Q: What does SevenNet-0 (machine-learned potential) give for AgAsO2 in C2/m?
A: The ΔEf is -0.73 eV per atom.

Task: estimate the HSE06@PBE result for the tantalum oxide Ta2O5 in Cmmm, No. 65.
Answer: calculated E_gap 3.99 eV
Experimentally, Ta2O5 (phase not stated) has a band gap of 4.1 eV (approximate value).

Q: What does B3LYP give for the scandium indium nitride Sc5In2N7 in C2/m, No. 12?
A: The calculated E_gap is 2.37 eV.

Task: estimate the vdW-DF-C09 result for α-LiAlO2 (uniaxial [1-100] strain of +0.8%) (remark: without LO-TO splitting).
Answer: maximum zone-center phonon frequency (no LO-TO splitting) 719 cm^-1

Q: What does PBE give for ordered Mo0.5W0.5 in Cmm2, No. 35 (constrained to the TaW lattice)?
A: The electronic DOS in a window of about ±0.2 eV centered on the Fermi energy is 0.567 states/eV per atom.

Task: estimate the PBEsol result for the titanium oxide TiO2 in C2/c, No. 15.
Answer: mean distance between the titanium site and the 4 closest atoms 1.808 Å

Task: estimate the AM05 result for the lutetium cobalt ruthenium boride Lu2CoRu5B4 in Cmmm, No. 65 (-1% biaxial strain parallel to (010)).
Answer: electronic DOS in a window of about ±0.4 eV centered on the Fermi energy 0.635 states/eV per atom, strain energy per atom 2.879 meV/atom and mean in-plane stress σ∥ (positive = tensile) -4.013 GPa

Task: estimate the HSE06 result for 27R-SiC in R3m, No. 160.
Answer: calculated E_gap 2.92 eV
Experimentally, SiC (phase not stated) has a band gap of 3.0 eV (300 K, hexagonal polytype, c = 15.117 A).

Task: estimate the PET-OMat-S (machine-learned potential) result for ordered Sn1.5Ge0.5C in Pm, No. 6.
Answer: polycrystalline shear modulus in the Voigt-Reuss-Hill approximation 46.24 GPa and Young's modulus E in the Hill approximation 115.6 GPa

Q: What does GW (G₀W₀@PBEsol) give for In3P2As in P3m1?
A: The calculated minimum vertical band gap is 0.639 eV.

Q: What does PBEsol give for HfSiO4 in F-43m, No. 216?
A: The calculated E_gap is 4.96 eV.
As measured, HfSiO4 (amorphous) has a band gap of 6.0 eV.

Q: What does PBE give for W2SO9 in Cmmm, No. 65?
A: The maximum distance from O to its first-shell neighbors is 1.918 Å.

Task: estimate the PBEsol result for the calcium zinc oxide CaZn3O4 in R3m, No. 160 (uniaxial [11-20] strain of -3.6%).
Answer: c 33.31 Å, ρ_calc 4.973 g/cc, mean NN distance 1.962 Å, d_min(Ca–first shell) 2.134 Å, maximum distance from Ca to its first-shell neighbors 2.383 Å and average transverse strain 0.312 %

Task: estimate the PBEsol result for TiWGe2Si2 in C2.
Answer: mean distance between the tungsten site and the 14 closest atoms 2.855 Å

Task: estimate the LDA result for zinc blende FeO (constrained to the ZnO lattice).
Answer: θD^el 175.8 K
As measured, unstrained FeO (Fm-3m) has a Debye temperature of 493 K (298 K, from elastic constants).

Task: estimate the PBE result for the cobalt platinum palladium silicide CoPtPd2Si4 in Pm, No. 6 (uniaxial [001] strain of -0.75%).
Answer: cell volume per atom 14.2 Å^3/atom

Q: What does RPBE give for a freestanding sheet of molybdenum selenide MoSe2 (+1% in-plane biaxial strain)?
A: The wavenumber of the lowest-lying optical phonon at the Brillouin zone centre (negative if imaginary) is 151.8 cm^-1.

Task: estimate the LAK result for ordered Zr0.25Hf0.75O2 in Immm, No. 71.
Answer: mh* (harmonic average over directions) 1.952 m_0

Q: What does EAM (force field) give for FeCo2Cu intermetallic in P4/mmm, No. 123?
A: The wavenumber of the lowest-lying optical phonon at the Brillouin zone centre (negative if imaginary) is 190.1 cm^-1.

Q: What does LDA give for a freestanding sheet of ordered W0.5Mo0.5S2 (+1.5% in-plane uniaxial strain perpendicular to the shortest lattice vector, other dimensions fixed)?
A: The E_vac − E_VBM is 5.99 eV.

Q: What does HSE06 give for ordered Rb0.5K0.5HoS2 in C2/m, No. 12?
A: The calculated E_gap is 3.26 eV.

Task: estimate the r²SCAN+D4 result for RbAsF6 in R-3, No. 148 (remark: without LO-TO splitting).
Answer: maximum zone-center phonon frequency (no LO-TO splitting) 678 cm^-1

Q: What does HSE06@PBE give for SnGeO4 in P21/c (+3% biaxial strain in the (001) plane)?
A: The calculated minimum vertical band gap is 2.170 eV.

Task: estimate the PBE+D3(BJ) result for the barium gold gallium chloride Ba2AuGaCl8 in P4mm, No. 99 (remark: doubtful).
Answer: electronic DOS in a window of about ±0.4 eV centered on the Fermi energy 0.127 states/eV per atom

Task: estimate the revPBE result for K2ClBr in P4/mmm.
Answer: calculated minimum vertical band gap 4.482 eV

Q: What does PBE+D3(BJ) give for the lead zinc tin sulfide PbZnSnS4 in R3m, No. 160?
A: The ΔEf is -0.48 eV per atom.

Task: estimate the PBEsol result for ilmenite NaSbO3 in R-3.
Answer: ρ_calc 4.863 g/cc, mean NN distance 2.063 Å, cell length a 5.335 Å, c 16.02 Å and mean distance between the antimony site and the 6 closest atoms 2.014 Å
Measurements on it find a density of 4.95 g/cm³ (brizziite, calculated from X-ray cell) and a = 5.33, c = 15.98 Å (E2_2 (ilmenite type)).

Q: What does LDA give for In2GaAsSb2 in P3m1 (remark: doubtful)?
A: The polycrystalline shear modulus in the Voigt-Reuss-Hill approximation is 25.84 GPa, the Young's modulus E in the Hill approximation is 66.63 GPa, the single-crystal elastic constant C11 is 89.55 GPa, the single-crystal elastic constant C12 is 37.93 GPa, the single-crystal elastic constant C13 is 29.35 GPa and the single-crystal elastic constant C33 is 102.5 GPa.

Q: What does LDA give for the cadmium lead sulfide CdPbS2 in P-4m2, No. 115?
A: The wavenumber of the lowest-lying optical phonon at the Brillouin zone centre (negative if imaginary) is 34.94 cm^-1.

Task: estimate the r2SCAN result for the yttrium aluminum nitride YAl4N5 in Immm, No. 71.
Answer: calculated minimum vertical band gap 2.394 eV

Task: estimate the PBEsol result for CuIn2SbS2 in I-4m2, No. 119.
Answer: bulk modulus K 59 GPa

Q: What does LAK give for Ge13Sn3 in Cm?
A: The calculated E_gap is 0.00 eV.